crystal & space group & functional & remark & density [g/cm³] & experiment \\
\hline
Al3Pt4SiSr2 & P-4m2 & r2SCAN & - & 9.13 & - \\
CsFeMo2O8 & P-3m1 & r²SCAN+U & - & 3.71 & - \\
Yb & P63/mmc & r2SCAN & elastically unstable & 8.23 & Yb (Fm-3m): density = 6965 kg/m³, or 6.965 g/cm³ (293 K) \\
Ga3Re & P42/mnm & r2SCAN & - & 8.92 & - \\
Y2C (diyttrium carbide) & P63/mmc & r2SCAN & elastically unstable & 4.50 & - \\
INi2Pr2 & Cmcm & r²SCAN+rVV10 & - & 7.02 & - \\
BCo3YZn & P6/mmm & r2SCAN & - & 7.44 & - \\
CuPdV & P4/nmm & r2SCAN & - & 9.20 & - \\
AgBa2In7 & P-4m2 & r2SCAN & - & 6.71 & - \\
BiSb3Te3S3 & Cm & r²SCAN+rVV10 & - & 5.88 & - \\
CFe6N & R-3 & r2SCAN & - & 7.34 & - \\
monazite cerium phosphate & - & r²SCAN+U & - & 5.16 & density = 5.22 g/cm³ (monazite) \\